DFT results

crystal	symmetry	system	functional	remark	result
A-type gadolinium oxide	-	ε_biax = +1% in the (101̄0) plane	SOGGA11	-	largest spin moment on one atom 6.780 μB; energy relative to the unstrained cell 0.449 meV/atom; mean in-plane stress, positive in tension 0.765 GPa
Cr2HgN	Pmmn	-	DFT-PBEsol	doubtful	largest spin moment on one atom 2.090 μB
Sr2LaRuO6	P-1	-	HLE17	doubtful: the run may have ended in a false, metastable or unconverged electronic or spin state	largest spin moment on one atom 1.004 μB
BaCr2O5	Pmmn	+4.5% uniaxial strain along [001]	DFT (LDA)	-	largest spin moment on one atom 1.719 μB
Tl3MnCl5	I4/mcm	-	DFT (LDA)	-	largest spin moment on one atom 4.260 μB
KGdTe₄	P4/nbm	-	PBEsol+SOC	-	largest spin moment on one atom 6.708 μB; largest orbital moment on one atom, in size 0.124 μB
Cs2RbCoO6	Fm-3m	-	DFT-PBEsol	-	largest spin moment on one atom 1.590 μB
CoPtBr₆	C2/m	spins antiparallel between neighbouring (110) planes	PBEsol+SOC	-	largest spin moment on one atom 2.359 μB; largest orbital moment on one atom, in size 0.214 μB